Task: estimate the PET-MAD-S 1.6 (machine-learned potential) result for AgIn2BiSe2 [I-4m2, No. 119].
Answer: shear modulus (Hill average) 12.69 GPa, Young's modulus (Hill average) 34.64 GPa, elastic constant C11 68.16 GPa, elastic constant C12 26.68 GPa, elastic constant C13 36.21 GPa and elastic constant C33 51.04 GPa

Task: estimate the PET-OMAD-S (machine-learned potential) result for SrMgSn2Se4 [Cmmm].
Answer: volume 26 Å³/atom

Q: What does r2SCAN+rVV10 give for Nb4Cu3Rh [Pmmm, No. 47]?
A: The density of states within about 0.2 eV of the Fermi level is 0.742 states/eV per atom.

Task: estimate the r2SCAN result for AgAuZnSiS4 [I-4, No. 82] (+2% biaxial (001) strain at constant perpendicular cell length).
Answer: calculated smallest direct gap 1.156 eV